Simulation summary

According to r2SCAN with semicore states, a Ga atom (bonded to 5 O at 1.83 to 2.15 Å) in a-InGaZnO4 cooled at a rate of 3 × 10¹² K/s (pristine, quenched model 1) (remark: such values missed their lab check; a learned potential made the glass) has a quadrupole coupling C_Q of ⁷¹Ga of 9.7 MHz.